Within r2SCAN meta-GGA, the (10$\bar{1}$0) surface plane of LaCo$_4$B (lanthanum cobalt boride) [#191] (CoB-terminated, with 4 Co beneath) is found to have a work function φ of 5.01 eV. Within r2SCAN meta-GGA, the (10-11) surface of TaWIr6 [P-6m2] (ending in TaIr over 2 Ir) is found to have a work function φ of 4.46 eV. The (001) surface plane of Sr$_2$LaPtO$_6$ (strontium lanthanum platinum oxide) [#14] (terminated by 2 O, with LaPt beneath) was studied in r2SCAN meta-GGA, where its work function φ equals 4.20 eV. The (101) surface plane of YCoC (yttrium cobalt carbide) [#131] (Y-terminated, with CoC$_2$ beneath) was studied in r2SCAN meta-GGA, where its work function φ equals 2.66 eV. Within r2SCAN meta-GGA, the Sc$_5$AsSe$_4$ (011) surface [#71] (Se-terminated, with Sc, Se, Sc, Se, Sc and Se beneath) is found to have a work function φ of 3.68 eV. the La$_5$Sb$_3$Br (0001) surface [#193] (La$_2$Br-terminated, with La$_3$Sb$_3$ beneath) was studied in r²SCAN+rVV10, where its work function φ equals 2.50 eV. Within r2SCAN meta-GGA, the (001) surface plane of MoAs$_2$ (molybdenum arsenide) [#12] (As-terminated, with Mo beneath) is found to have a work function φ of 5.08 eV. Within r2SCAN meta-GGA, the (111) surface plane of ScHfGe$_2$ (scandium hafnium germanide) [#38] (Ge-terminated, with Sc beneath) is found to have a work function φ of 4.14 eV. The (100) surface plane of Y$_2$RhB$_{10}$ (yttrium rhodium boride) [#55] (terminated by half a plane of B, with 2 B beneath) was studied in r2SCAN meta-GGA, where its work function φ equals 4.16 eV. Within r2SCAN meta-GGA, the (01$\bar{1}$2) surface plane of KCu$_4$As$_2$ (potassium copper arsenide) [#166] (Cu-terminated, with Cu and As beneath) is found to have a work function φ of 4.73 eV. Measurements on CrSi (P213) find a work function of 3.47 eV (298 K). Within r2SCAN meta-GGA, the B20 CrSi (100) surface (Cr-terminated, with Si beneath) is found to have a work function φ of 4.03 eV. Within r²SCAN+rVV10, the La$_3$Si$_3$Cl$_2$ (001) surface [#12] (Si-terminated, with Cl beneath) is found to have a work function φ of 3.77 eV. The (111) surface of ZrCu5 [F-43m] (ending in 3 Cu over Zr) was studied in r2SCAN meta-GGA, where its work function φ equals 4.90 eV. The (100) surface of Ti6Pt7Al16 [Fm-3m] (ending in 4 Al over Ti) was studied in r2SCAN meta-GGA, where its work function φ equals 4.31 eV. the delafossite AgNiO$_2$ (10$\bar{1}$1) surface [#166] (terminated by half a plane of O, with Ag beneath) was studied in r2SCAN meta-GGA, where its work function φ equals 5.55 eV. Within r2SCAN meta-GGA, the (11$\bar{2}$0) surface plane of CaAgP (calcium silver phosphide) [#189] (terminated by 2 Ca, with Ca beneath) is found to have a work function φ of 2.32 eV. the intermetallic Sr$_2$In$_3$Bi$_3$ (010) surface [#47] (In$_3$Bi-terminated, with Sr$_2$Bi$_2$ beneath) was studied in r²SCAN+rVV10, where its work function φ equals 4.09 eV. the L12 ScRh$_3$ (110) surface (terminated by 2 Rh, with ScRh beneath) was studied in r2SCAN meta-GGA, where its work function φ equals 4.36 eV. The (100) surface of Sr2Au3GaAl4 [P-4m2] (ending in SrAu2Al2 over SrAuGaAl2) was studied in r2SCAN meta-GGA, where its work function φ equals 3.77 eV. The (112) surface plane of SrPd$_2$P$_2$ (strontium palladium phosphide) [#139] (P-terminated, with SrPd$_2$ beneath) was studied in r2SCAN meta-GGA, where its work function φ equals 3.60 eV. the full-Heusler Fe$_2$VSi (111) surface (V-terminated, with Fe beneath) was studied in r2SCAN meta-GGA, where its work function φ equals 3.54 eV. Within r2SCAN meta-GGA, the (100) surface of Cu3AsS4 [Pmn21] (ending in Cu2S2 over CuAsS2) is found to have a work function φ of 5.77 eV. The (103) surface plane of LaMnCuGe$_2$ (lanthanum manganese copper germanide) [#119] (Cu-terminated, with Ge beneath) was studied in r2SCAN meta-GGA, where its work function φ equals 3.84 eV. the intermetallic CrIr$_3$ (110) surface [#221] (terminated by half a plane of Ir, with CrIr beneath) was studied in r2SCAN meta-GGA, where its work function φ equals 4.75 eV. Within r²SCAN+rVV10, the (103) surface of BaZnBi2 [I4/mmm] (ending in half a plane of Bi over Ba) is found to have a work function φ of 3.21 eV. Within r2SCAN meta-GGA, the FeSi-type RuSi (100) surface (Ru-terminated, with Si beneath) is found to have a work function φ of 4.62 eV. Within r2SCAN meta-GGA, the (100) surface plane of VCr$_2$AlB$_4$ (vanadium chromium aluminum boride) [#47] (VAlB$_2$-terminated, with Cr$_2$B$_2$ beneath) is found to have a work function φ of 4.51 eV. The (100) surface of PuRuB2 [Pnma] (ending in Ru over 2 B) was studied in r2SCAN meta-GGA, where its work function φ equals 3.84 eV. Within r²SCAN+rVV10, the (0001) surface plane of BaSrAg$_2$P$_2$ (barium strontium silver phosphide) [#164] (terminated by half a plane of Sr, with AgP beneath) (remark: The ionisation energy lies outside the usual range, so it may be wrong) is found to have a work function φ of 1.64 eV. The (011) surface plane of Hf$_2$AlSi$_2$ (hafnium aluminum silicide) [#71] (Al-terminated, with HfSi beneath) was studied in r2SCAN meta-GGA, where its work function φ equals 4.43 eV. Within r2SCAN meta-GGA, the intermetallic Li$_3$In$_2$ (01$\bar{1}$2) surface [#166] (terminated by half a plane of Li, with Li and In beneath) is found to have a work function φ of 3.16 eV. the intermetallic TmNiGa (001) surface [#62] (Tm-terminated, with Ni beneath) was studied in r2SCAN meta-GGA, where its work function φ equals 3.20 eV.